Calculated properties

VSbCl (space group P3m1), on the lattice of TaSbCl by PBE+D3(BJ) → mean nearest-neighbour (NN) spacing 2.513 angstrom, mean distance between the vanadium site and the 3 closest atoms 2.368 angstrom
WSSe, 2D sheet, -1.5% equibiaxial in-plane strain by DFT-PBEsol → mean nearest-neighbour (NN) spacing 2.434 angstrom, vertical distance between the top and bottom atoms 3.280 angstrom, shortest bond length from W to its first coordination sphere 2.395 angstrom, largest W–ligand distance in the first coordination shell 2.512 angstrom